First-principles data

r2SCAN predicts that YMoN₃ in C2/c (at a temperature of 600 K) has a phonon frequency below which 50% of the heat is carried of 61 cm^-1 and a phonon frequency below which 90% of the heat is carried of 194 cm^-1.

r2SCAN predicts that Cu2MgF6 in Pnnm (at 300 K) has a phonon frequency below which 50% of the heat is carried of 61 cm^-1 and a phonon frequency below which 90% of the heat is carried of 176 cm^-1.

r2SCAN+U predicts that Bi2NiGeO6 in R3 (at 300 K) has a phonon frequency below which 50% of the heat is carried of 44 cm^-1 and a phonon frequency below which 90% of the heat is carried of 106 cm^-1.

r2SCAN+U gives MgVO₃ in Cmcm (at a temperature of 300 K) a phonon frequency below which 50% of the heat is carried of 71 cm^-1 and a phonon frequency below which 90% of the heat is carried of 341 cm^-1.

r2SCAN+rVV10 gives CdGaSbSe in R3m (at 600 K) a phonon frequency below which 50% of the heat is carried of 34 cm^-1 and a phonon frequency below which 90% of the heat is carried of 78 cm^-1.

r2SCAN predicts that YScS₃ in Pnma (at a temperature of 600 K) has a phonon frequency below which 50% of the heat is carried of 61 cm^-1 and a phonon frequency below which 90% of the heat is carried of 248 cm^-1.

r2SCAN+rVV10 gives Sn4TeS3 in Pm (at 300 K) a phonon frequency below which 50% of the heat is carried of 39 cm^-1 and a phonon frequency below which 90% of the heat is carried of 96 cm^-1.

r2SCAN+U gives CaNi₂O₄ in P2/c (at a temperature of 300 K) a phonon frequency below which 50% of the heat is carried of 79 cm^-1 and a phonon frequency below which 90% of the heat is carried of 213 cm^-1.